Calculations on Li2SrTiO4 (Ama2) with r²SCAN yield a magnetic moment of 0.00 Bohr magnetons per atom.
With r²SCAN, we obtain for La(CN2)F (P2_1/m, monoclinic) a magnetic moment of 0.00 Bohr magnetons per atom.
With r²SCAN, we obtain for NaFeF3 (Pnma, orthorhombic) a magnetic moment of 0.00 Bohr magnetons per atom.
Calculations on perovskite GdCrO3 with PBE+U yield a magnetic moment of 0.80 Bohr magnetons per atom.
With r2SCAN+rVV10, we obtain for Ca3Bi6Te2Cl8 (R-3m, rhombohedral) a magnetic moment of 0.00 Bohr magnetons per atom.
With HSE, we obtain for Ag2BaSnS4 (I-42m, tetragonal) a magnetic moment of 0.00 Bohr magnetons per atom.
With r2SCAN+rVV10, we obtain for K2Se3 (Cmc2_1, orthorhombic) a magnetic moment of 0.00 Bohr magnetons per atom.
Calculations on CsCl-type RbCl with HSE yield a magnetic moment of 0.00 Bohr magnetons per atom.
With r²SCAN, we obtain for Li4CrS2Br3 (P-3m1) a magnetic moment of 0.30 Bohr magnetons per atom.
With r²SCAN, we obtain for NbFeP (Pnma) a magnetic moment of 0.00 Bohr magnetons per atom.
Calculations on PtSn4 (Ccce, orthorhombic) with GGA-PBE yield a magnetic moment of 0.00 Bohr magnetons per atom.
With GGA-PBE, we obtain for Ce2Ni5Zn2 (R-3m, rhombohedral) a magnetic moment of 0.00 Bohr magnetons per atom.
Calculations on Pd3I4Cl2 (I4122) with GGA-PBE yield a magnetic moment of 0.00 Bohr magnetons per atom.
Calculations on AlP2 (Pa-3, cubic) with r²SCAN yield a magnetic moment of 0.00 Bohr magnetons per atom.
With r²SCAN, we obtain for Na3Y3Te2Se4 (R3m, rhombohedral) a magnetic moment of 0.00 Bohr magnetons per atom.
Calculations on CeHfO4 (P-4m2, tetragonal) with r²SCAN yield a magnetic moment of 0.00 Bohr magnetons per atom.
With r²SCAN, we obtain for BaPtCl6 (R-3, rhombohedral) a magnetic moment of 0.00 Bohr magnetons per atom.
With r2SCAN+rVV10, we obtain for Ac3Cu3Sb4 (I-43d, cubic) a magnetic moment of 0.00 Bohr magnetons per atom.
Calculations on BiAl2AsO6 (R3, rhombohedral) with r²SCAN yield a magnetic moment of 0.00 Bohr magnetons per atom.
With r2SCAN+U, we obtain for AuMoF8 (I-4m2, tetragonal) a magnetic moment of 0.00 Bohr magnetons per atom.
Calculations on AlB2 (R3m, rhombohedral) with GGA-PBE yield a magnetic moment of 0.00 Bohr magnetons per atom.
With GGA-PBEsol, we obtain for Na3Fe2S4 (Cmmm, orthorhombic) a magnetic moment of 0.00 Bohr magnetons per atom.
With GGA-PBEsol, we obtain for baddeleyite-type HfO2 a magnetic moment of 0.00 Bohr magnetons per atom.
Calculations on Ac2ZrO4I2 (I4/mmm, tetragonal) with r2SCAN+rVV10 yield a magnetic moment of 0.00 Bohr magnetons per atom.
With r²SCAN, we obtain for CaCdO2 (P4/mmm) a magnetic moment of 0.00 Bohr magnetons per atom.
With r2SCAN+rVV10, we obtain for RbLi4Br5 (P21) a magnetic moment of 0.00 Bohr magnetons per atom.
Calculations on Mg7Pd (P2_1/m, monoclinic) with r²SCAN yield a magnetic moment of 0.00 Bohr magnetons per atom.
With r²SCAN, we obtain for Cs2TiO3 (Cmcm, orthorhombic) a magnetic moment of 0.00 Bohr magnetons per atom.
Calculations on NbIBr3 (C2/m, monoclinic) with r2SCAN+rVV10 yield a magnetic moment of 0.00 Bohr magnetons per atom.
Calculations on Ag3Co2F7 (P1) with r2SCAN+U yield a magnetic moment of 0.00 Bohr magnetons per atom.
Calculations on Li2Rh3B2 (Pbam, orthorhombic) with r²SCAN yield a magnetic moment of 0.00 Bohr magnetons per atom.
Calculations on Mg2VO3 (P-3m1, trigonal) with r²SCAN yield a magnetic moment of 0.00 Bohr magnetons per atom.